First-principles data

Compound, Space group, Case, Theory, Remark, Energy relative to the P-3m1 structure [meV/atom]
NiO2, Fm-3m, -, rVV10+SOC, doubtful: it includes the strain energy of another functional's geometry, 387.2
tetragonal Ir2MgSn2, #129, -, SevenNet-l3i5 (machine-learned potential), -, 197.5
cubic AlHfNiPd, #216, -, SevenNet-0 (machine-learned potential), -, 19.05
rhombohedral CI2Sc2, #166, R-3m symmetry prior to optimization, SCAN+rVV10, -, 0.49